According to r²SCAN + defect scattering theory, interstitial O next to a vacancy of Al in Al2Ti [Cmmm] (vacancy on the 2d Al site, with the a axis shorter than b) (remark: not checked against measurements) has a Tr(Δρ0)/(3c) (c → 0) of 37.1 μΩ cm per at.%, an a-axis residual resistivity per atomic percent in the dilute limit of 17.9 μΩ cm per at.%, a specific residual resistivity along the b axis (dilute limit) of 33.5 μΩ cm per at.% and an out-of-plane (c-axis) residual resistivity per at.%, dilute limit of 60.0 μΩ cm per at.%.
According to DD-r²SCAN, Fe_Ti in anatase titania (spin magnetic moments of 4 and 3 μB in charge states +2 and +1, respectively) (remark: the same atoms are lower as another defect; the spin is unsure; such values missed their lab check) has a Franck–Condon energy EFC in final charge state +2, from the ground-state geometry of initial charge state +1 of 1.00 eV, a SHR in charge state +2, from the geometry of charge state +1 of 22, an effective phonon energy ħΩ in charge state +2, along the +2/+1 configuration coordinate of 38 meV, a Franck–Condon energy EFC in final charge state +1, from the ground-state geometry of initial charge state +2 of 1.23 eV, a SHR in charge state +1, from the geometry of charge state +2 of 24 and an effective phonon energy ħΩ in charge state +1, along the +2/+1 configuration coordinate of 45 meV.
According to r²SCAN with half a core hole, an O atom (neighbours Ga at 1.92 Å (which has 5 O), In at 2.06 Å (6 O), In at 2.13 Å (6 O)) in In-Ga-O in the amorphous phase (In:Ga at. ratio 2:1) (quenched structure 3, no defects, broadening of 1 eV, energy axis shifted so the ZnO peak matches experiment) (remark: not checked against measurements; a learned potential made the glass) has an O K-edge absorption cross section at the 1st of 2 peaks of 0.85 Mb and a σ_peak (O K-edge, 2nd of 2 peaks) of 0.94 Mb.
At the RPBE//r²SCAN+rVV10 level, the etch step *AlF2 + HF(g) → *AlF2-F + H (on 1 O), where F is shared with Al (HF splitting its H-F bond; once the site has reacted with 2 HF) on bare α-Al2O3(1-102) slab (simulation cell of 1.22 nm²) (remark: not checked against measurements; a barrierless path may exist; a higher saddle may lie on the way; the saddle covers only a later part of the step) shows a reaction barrier relative to the initial structure of the pathway of 0.06 eV, a saddle-point energy relative to the separated-reactant asymptote of -1.18 eV and an overall barrier height (largest energy of any state relative to any preceding state) of 0.13 eV.